Calculated properties

r2SCAN meta-GGA predicts that RbAmO2 (space group R-3m) has a magnetisation of 0.95 T.
r2SCAN meta-GGA gives Mg3Pt2Zn4 (space group P-3m1) an electrons per atom (filled shells, Pt 5d) of 9.4, a band centre from the Fermi level (filled shells, Pt 5d) of -3.58 eV, an electrons per atom (filled shells, Zn 3d) of 10 and a band centre from the Fermi level (filled shells, Zn 3d) of -7.75 eV.
r2SCAN+rVV10 gives C2H7O8PSr (space group P2_1/c) an elastic constant (C11) of 46.3 GPa, an elastic constant (C12) of 33.9 GPa, an elastic constant (C13) of 31.0 GPa, an elastic constant (C22) of 68.4 GPa, an elastic constant (C23) of 37.4 GPa and an elastic constant (C33) of 104 GPa.
r2SCAN meta-GGA gives layered perovskite SRO214 a reflectance (450 nm) of 18 %, a reflectance (550 nm) of 20 %, a reflectance (633 nm) of 14 % and a reflectance (650 nm) of 13 %.
r2SCAN+U predicts that RaFeO3 (space group R3m) has a volume of 14 Å³ per atom.
r2SCAN+rVV10 predicts that RbK2PuBr6 (space group P2_1/c) has a nearest neighbours (Pu–Br) of 2.85 Å, a nearest neighbours (K–Br) of 3.25 Å and a nearest neighbours (Rb–Br) of 3.29 Å.
r2SCAN meta-GGA gives Mn5Rh6Ge (space group Immm) an electrons per atom (filled shells, Mn 3d) of 5.5, a band centre from the Fermi level (filled shells, Mn 3d) of -2.77 eV, an electrons per atom (filled shells, Rh 4d) of 8.5, a band centre from the Fermi level (filled shells, Rh 4d) of -2.71 eV, an electrons per atom (filled shells, Ge 4s) of 1.4 and a band centre from the Fermi level (filled shells, Ge 4s) of -9.72 eV.
HSE06 hybrid DFT predicts that Cs3KV2Br9 (space group C2/m) has a calculated band gap of 0.8 eV.
r2SCAN meta-GGA gives LaY2Co (space group Cmcm) a resistivity times mean free path along worst axis of 34.9 ×10⁻¹⁶ Ω m².
HSE06 hybrid DFT predicts that Cu2Mg3(AsO4)3 (space group C2/c) has a calculated least direct gap of 2.51 eV.
r2SCAN meta-GGA predicts that ordered RhSn0.5Si0.5 (space group P2_1/c) has a reflectance (450 nm) of 46 %, a reflectance (550 nm) of 47 %, a reflectance (633 nm) of 47 % and a reflectance (650 nm) of 47 %.
r2SCAN meta-GGA predicts that apatite-type Ba2La3Si3O12F has a gap slope with pressure of 48.9 meV/GPa, a calculated gap slope with log volume of -5.26 eV, a calculated least direct gap slope with log volume of -5.26 eV and a hydrostatic bulk modulus of 108 GPa.
r2SCAN+U predicts that Mg2TaWO6 (space group R3) has an elastic constant (C15) of 22.8 GPa.
r2SCAN meta-GGA predicts that SrAu2Sn2 (space group P2_1/m) has a plasma frequency of 5.02 eV, a rms Fermi velocity of 7.98 ×10⁵ m/s, a resistivity times mean free path of 16.2 ×10⁻¹⁶ Ω m², a lowest plasma frequency of 4.06 eV, a highest plasma frequency of 5.52 eV and a resistivity times mean free path along best axis of 13.5 ×10⁻¹⁶ Ω m².
r2SCAN+rVV10 shifted to the HSE06 gap predicts that CmCl5 (space group P-1) has an onset of direct absorption at 1 per μm of 4.65 eV, a calculated onset above band gap of 0.24 eV, an onset of direct absorption at 10 per μm of 5.43 eV, a direct absorption at 589 nm of 0.00 per μm and an efficiency of an ideal solar cell 0.5 μm thick by direct absorption of 0.0 %.
HSE06 hybrid DFT predicts that C4H4O4N2 (space group P2_1/c) has a calculated band gap of 2.8 eV.